Within r²SCAN, SrLa8Ir5 (space group C2/m, monoclinic) is found to have a shortest La–Ir distance of 2.83 Å and a shortest Sr–La distance of 4.27 Å. BaCaPCl (space group R3m, rhombohedral) was studied in r2SCAN+rVV10, where its shortest Ca–P distance equals 2.87 Å, its shortest Ba–P distance equals 3.10 Å and its shortest Ca–Cl distance equals 3.14 Å.